With PET-OMat-S (machine-learned potential), we obtain for InO₄ScZn (space group R3m, No. 160) (-1.6% (11-20) biaxial strain) an energy relative to the unstrained cell of 4.107 meV/atom and a mean in-plane stress, positive in tension of -3.106 GPa. Calculations on S (space group P3121) (+0.8% biaxial strain in the (11-20) plane) with PBE+D4 yield an energy relative to the unstrained cell of 0.682 meV/atom and a mean in-plane stress, positive in tension of 0.599 GPa. Calculations on ordered Sc₀.₅In₀.₅N (space group R-3m, No. 166) (+2% (10-10) biaxial strain) with GGA-PBE yield an energy relative to the unstrained cell of 10.32 meV/atom and a mean in-plane stress, positive in tension of 6.589 GPa. With PET-MAD-S 1.6+D3(BJ) (machine-learned potential), we obtain for O₆Si₂Ti (space group C222, No. 21) (-2.4% (100) biaxial strain) an energy relative to the unstrained cell of 8.218 meV/atom and a mean in-plane stress, positive in tension of -3.480 GPa. With Stillinger-Weber (force field), we obtain for zincblende SZn (-1% (111) biaxial strain) an energy relative to the unstrained cell of 1.406 meV/atom and a mean in-plane stress, positive in tension of -1.217 GPa. Calculations on Bi₄GeTe₇ (space group P-3m1, No. 164) (+3% (0001) biaxial strain) with GFN1-xTB (tight binding) yield an energy relative to the unstrained cell of 7.800 meV/atom and a mean in-plane stress, positive in tension of 1.408 GPa. With SevenNet-0+D3(BJ) (machine-learned potential), we obtain for Al₃As₂Sb (space group P3m1, No. 156) (+0.5% (0001) biaxial strain) an energy relative to the unstrained cell of 0.442 meV/atom and a mean in-plane stress, positive in tension of 0.564 GPa. Calculations on Ge3Si3N8 (space group Pm) (+1.6% biaxial strain in the (010) plane, other dimensions held) with GGA-PBEsol yield an energy relative to the unstrained cell of 8.944 meV/atom and a mean in-plane stress, positive in tension of 7.870 GPa. With MACE-MPA-0 (machine-learned potential), we obtain for β-N₄Sn₃ (+0.75% uniaxial strain parallel to [11-20]) an energy relative to the unstrained cell of 0.324 meV/atom and a uniaxial stress, positive in tension of 0.803 GPa. With GGA-PBE, we obtain for C₂InV (space group R3m, No. 160) (+3% (11-20) biaxial strain) an energy relative to the unstrained cell of 17.34 meV/atom and a mean in-plane stress, positive in tension of 6.434 GPa. With PET-MAD-S 1.6 (machine-learned potential), we obtain for ZrN (space group P63/mmc) (-1.5% biaxial strain in the (11-20) plane) an energy relative to the unstrained cell of 9.559 meV/atom and a mean in-plane stress, positive in tension of -8.713 GPa. With SevenNet-l3i5 (machine-learned potential), we obtain for AlCo (space group P2₁3, No. 198) (+1% uniaxial strain parallel to [001]) an energy relative to the unstrained cell of 0.703 meV/atom and a uniaxial stress, positive in tension of 1.827 GPa. Calculations on ordered Zr₀.₅Ti₀.₅O₂ (space group I-4m2, No. 119) (+3% (001) biaxial strain) with PET-OMat-S (machine-learned potential) yield an energy relative to the unstrained cell of 18.80 meV/atom and a mean in-plane stress, positive in tension of 7.571 GPa. Calculations on TaNb2AsP2 (space group Cm) (+2% uniaxial strain along [100]) with GGA-PBE yield an energy relative to the unstrained cell of 3.809 meV/atom and a uniaxial stress, positive in tension of 3.704 GPa. With rev-vdW-DF2, we obtain for hexagonal BN (+2% uniaxial strain parallel to [1-100]) an energy relative to the unstrained cell of 8.955 meV/atom and a uniaxial stress, positive in tension of 16.17 GPa. Calculations on As₂BaGa₂ (space group P2₁/c, No. 14) (-1.5% (010) biaxial strain) with PET-OMAD-S (machine-learned potential) yield an energy relative to the unstrained cell of 3.025 meV/atom and a mean in-plane stress, positive in tension of -1.295 GPa. Calculations on rocksalt ClLi (space group Fm-3m, No. 225) (+0.8% uniaxial strain parallel to [001]) with GGA-PBE yield an energy relative to the unstrained cell of 0.131 meV/atom and a uniaxial stress, positive in tension of 0.306 GPa. Calculations on TaNb2P3 (space group Fdd2) (+4.5% shear strain between [010] and [001]) with GGA-PBE yield an energy relative to the unstrained cell of 11.00 meV/atom and a shear stress of 5.001 GPa. Calculations on Ge₃Si₂Sn (space group I-4m2, No. 119) (shear strain of +2.4% between the [100] and [001] directions) with MACE-MPA-0 (machine-learned potential) yield an energy relative to the unstrained cell of 1.450 meV/atom and a shear stress of 0.812 GPa. Calculations on 3R-S₂W (-2% (10-10) biaxial strain) with optB88-vdW yield an energy relative to the unstrained cell of 7.435 meV/atom and a mean in-plane stress, positive in tension of -3.427 GPa. With r²SCAN, we obtain for InN₃SiZn (space group Cc, No. 9) (+2.4% (001) biaxial strain) an energy relative to the unstrained cell of 14.63 meV/atom and a mean in-plane stress, positive in tension of 8.101 GPa. Calculations on ordered Ba₀.₅Sr₀.₅TiO₃ (space group Fm-3m, No. 225) (+4.5% equibiaxial strain in (001), other strain components zero) with PET-OMat-S (machine-learned potential) yield an energy relative to the unstrained cell of 54.02 meV/atom and a mean in-plane stress, positive in tension of 13.49 GPa. Calculations on beta-AsLi₃O₄ (+1.5% equibiaxial strain in (001), other strain components zero) with PET-OMAD-S (machine-learned potential) yield an energy relative to the unstrained cell of 2.332 meV/atom and a mean in-plane stress, positive in tension of 2.278 GPa. Calculations on MoWO6 (space group P4mm) (-1.5% uniaxial strain along [100]) with GGA-PBEsol yield an energy relative to the unstrained cell of 2.102 meV/atom and a uniaxial stress, positive in tension of -3.209 GPa. With PET-OMat-S (machine-learned potential), we obtain for ordered Hf₀.₅Zr₀.₅Se₂ (space group I-4m2, No. 119) (+2.25% (001) biaxial strain) an energy relative to the unstrained cell of 14.21 meV/atom and a mean in-plane stress, positive in tension of 3.576 GPa. Calculations on an atomically thin sheet of NbS₄Sn (uniaxial strain εyy = -0.75%, y in-plane and ⊥ shortest lattice vector) with PET-OMat-S (machine-learned potential) yield an energy relative to the unstrained cell of 0.462 meV/atom and a uniaxial stress, positive in tension of -0.508 N/m. With PET-OMat-S (machine-learned potential), we obtain for cassiterite (O₂Sn) (-3% uniaxial strain parallel to [001]) an energy relative to the unstrained cell of 10.67 meV/atom and a uniaxial stress, positive in tension of -9.092 GPa. Calculations on HfO₂ (space group P4₂/nmc, No. 137) (-2.4% (100) biaxial strain) with PET-MAD-S 1.6 (machine-learned potential) yield an energy relative to the unstrained cell of 13.08 meV/atom and a mean in-plane stress, positive in tension of -8.332 GPa. Calculations on a sheet of C (+3% uniaxial strain along a shortest lattice vector, other dimensions held) with DFT-LDA yield an energy relative to the unstrained cell of 25.00 meV/atom and a uniaxial stress, positive in tension of 10.06 N/m. Calculations on MoSi₆W₂ (space group C222, No. 21) (-1% uniaxial strain parallel to [001]) with CHGNet 0.3.0 (machine-learned potential) yield an energy relative to the unstrained cell of 0.369 meV/atom and a uniaxial stress, positive in tension of -1.016 GPa. Calculations on Cu2NiO3 (space group P42/mmc) (+2.4% uniaxial strain along [110]) with PET-MAD-S 1.6 (machine-learned potential) yield an energy relative to the unstrained cell of 0.941 meV/atom and a uniaxial stress, positive in tension of 1.203 GPa. With PET-OMat-S (machine-learned potential), we obtain for Al₄W (space group Cm, No. 8) (+1% equibiaxial strain in (010), other strain components zero) an energy relative to the unstrained cell of 2.814 meV/atom and a mean in-plane stress, positive in tension of 2.746 GPa.